MnPd6In [P4/mmm]
functional: SevenNet-0 (machine-learned potential)
elastic tensor component C44: 63.43 GPa
Hill-averaged Poisson ratio: 0.367
aggregate compressional wave velocity V_P: 4.344 km s⁻¹
transverse acoustic velocity v_T in polycrystalline form: 1.990 km s⁻¹
θ_D from elastic constants: 265.4 K

La3Zn2Cd4 [C2/m, #12]
functional: SevenNet-0 (machine-learned potential)
bulk modulus K: 45 GPa

Pu4BiPb3 [Pm-3m, #221]
functional: v2-sregTM
remark: not the ground state
near-Fermi-level density of states (DOS, window half-width ≈ 0.2 eV): 3.193 states/eV per atom
spin polarization near the Fermi level: 65.20 %
maximum local spin moment: 5.228 μB

ZrTiB2 [P2_1/c, #14]
functional: DFT (PBEsol)
near-Fermi-level density of states (DOS, window half-width ≈ 0.4 eV): 0.600 states/eV per atom

H6VO3F3 [R3m, #160]
functional: HSE03
maximum local spin moment: 1.873 μB
median optical transition energy E_med: 15.30 eV

W2MoSe2Te4 [P3m1, #156]
functional: hybrid DFT (HSE06)
calculated minimum vertical band gap: 0.634 eV

SrCr7O12 [Im-3, #204]
functional: DFT (PBEsol)
near-Fermi-level density of states (DOS, window half-width ≈ 0.4 eV): 0.465 states/eV per atom
spin polarization near the Fermi level: 99.89 %
maximum local spin moment: 2.990 μB

IrGe [F-43m]
functional: HSE12
remark: without LO-TO splitting
highest Γ-point phonon frequency: 276 cm^-1

Nb3Mn8Zn [P3m1, #156]
functional: DFT (r2SCAN)
remark: doubtful: it includes the strain energy of another functional's geometry
E_f: 0.13 eV atom⁻¹

Zr2STe3 [Pm]
functional: r2SCAN+rVV10
E_f: -1.25 eV atom⁻¹

WRu5 [P-62m, #189]
functional: MACE-MPA-0 (machine-learned potential)
bulk modulus K: 366 GPa

MoCr5 [Cmmm, #65]
functional: revTPSS
remark: doubtful: it includes the strain energy of another functional's geometry
E_f: 0.09 eV atom⁻¹